{"compound": "interfacial Mo at coincident Rh(111)/w-AlN(000-1) (N-terminated)", "system": "solute coverage 1 atom per 0.75 nm², 4:3 coincidence cell, 30° rotation, AlN strained -0.1% and -0.1%", "method": "DFT-r2SCAN", "remark": "not checked against measurements; an idealized interface, with no sites tried inside the AlN; includes a transfer of charge that parted faces wouldn't have", "free-surface segregation energy from a substitutional site in bulk Rh (negative if bound) (solute on the AlN fracture surface) [eV]": -0.58}
{"compound": "Zn segregated at the Σ3 (111)[1-10] symmetric tilt grain boundary in fcc Rh", "system": "A = 0.75 nm² per solute", "method": "DFT-r2SCAN", "remark": "not checked against measurements; the host has moments that may be an artifact", "free-surface segregation energy from a substitutional site in bulk Rh (negative if bound) (solute at its most stable site on either fracture surface) [eV]": -0.54}
{"compound": "Ru segregant at the N-terminated Rh(111)/TiN(111) coincidence interface", "system": "solute coverage 1 atom per 1.00 nm², 16:13 coincidence cell, 13.9° rotation, TiN strained -0.4% and -0.4%", "method": "DFT-r2SCAN", "remark": "not checked against measurements; an idealized interface, with no sites tried inside the TiN; the host has moments that may be an artifact", "free-surface segregation energy from a substitutional site in bulk Rh (negative if bound) (solute on the Rh fracture surface) [eV]": -0.10}
{"compound": "Mn at the coincidence interface of Rh(111) with bcc Ta(110)", "system": "one solute atom per 0.75 nm², matched at 6:5 surface cells, rotated by 19.5°, Ta strained by -0.4% and -2.4%", "method": "DFT-r2SCAN", "remark": "not checked against measurements; an idealized interface, with no sites tried inside the Ta; the host has moments that may be an artifact; the conductor would break within itself first", "free-surface segregation energy from a substitutional site in bulk Rh (negative if bound) (solute on the Ta fracture surface) [eV]": 0.90}